{"compound": "monoclinic ordered ZrSe1.5Te0.5", "space_group": "C2/m", "system": "+1% uniaxial strain along [010]", "method": "r²SCAN+D3(BJ)", "calculated smallest direct gap [eV]": 0.322}
{"compound": "cubic FeMnRb2C6N6", "space_group": "Fm-3m", "system": "+1% uniaxial strain along [111]", "method": "HSE06", "net magnetic moment [μB/atom]": 0.06}
{"compound": "monoclinic cerium ruthenium aluminum carbide Ce2Ru2Al2C", "space_group": "C2/m", "system": "-1% uniaxial strain along [100]", "method": "HSEsol", "calculated band gap [eV]": 0.00}
{"compound": "Sn2Cd3S3Se2", "space_group": "R3m", "method": "r²SCAN", "volume [Å³/atom]": 29.8}
{"compound": "orthorhombic Zr3GeN", "space_group": "Cmcm", "method": "PET-OMAD-S (machine-learned potential)", "lowest optical phonon at the zone centre (negative if imaginary) [cm⁻¹]": 112.9}
{"compound": "rhombohedral strontium osmium bismuth oxide Sr2OsBiO6", "space_group": "R-3", "method": "PBEsol+SOC", "net magnetic moment [μB/atom]": 0.25}
{"compound": "rhombohedral barium indium nitride Ba8InN4", "space_group": "R-3m", "method": "PET-OMat-S (machine-learned potential)", "lowest optical phonon at the zone centre (negative if imaginary) [cm⁻¹]": 32.11}
{"compound": "monoclinic C38H22", "space_group": "P21/c", "system": "at 0.5 GPa", "method": "r²SCAN+D3(BJ)", "longest distance from C to its first shell of neighbours [Å]": 1.430}
{"compound": "monoclinic PtZrSSe3", "space_group": "Cm", "method": "r²SCAN+D3(BJ)", "volume [Å³/atom]": 22.6}
{"compound": "cubic Nb-Au compound Nb3Au", "space_group": "Pm-3n", "system": "+1.5% biaxial strain in the (111) plane", "method": "r²SCAN", "lattice constant a [Å]": 5.234, "density [g/cm³]": 11.03, "mean distance to the nearest neighbour [Å]": 2.691, "shortest distance from Nb to its first shell of neighbours [Å]": 2.617, "longest distance from Nb to its first shell of neighbours [Å]": 3.279, "strain normal to the (111) plane [%]": -1.915, "measured": "unstrained Nb3Au (A15, Pm-3n): a = 5.202 Å"}
{"compound": "monoclinic ruthenium indium selenide RuInSe4", "space_group": "P21/c", "method": "LDA", "remark": "doubtful: it includes the strain energy of another functional's geometry", "formation energy [eV/atom]": -0.31}
{"compound": "tetragonal Rh-Co-Ni-Al compound Rh6CoNiAl8", "space_group": "I4/mmm", "system": "+3% biaxial strain in the (001) plane, other dimensions held", "method": "AM05", "density of states within about 0.4 eV of the Fermi level [states/eV per atom]": 0.413}